DFT results

Calculations on AuCu3-type YIn3 in Pm-3m with PBEsol (remark: doubtful) yield an average band velocity magnitude at EF of 6.420 10⁵ m/s.
Calculations on TlGaSSe in No. 187 (uniaxially strained by +1% along [1-100]) with PBE+D3(BJ) yield an a of 3.915 angstrom, a unit-cell edge length c of 15.83 angstrom, a crystal density of 6.127 g/cm3, a mean NN distance of 2.537 angstrom, a min. Se–1NN distance of 2.510 angstrom and a maximum first-shell Se–neighbour separation r_max of 2.519 angstrom.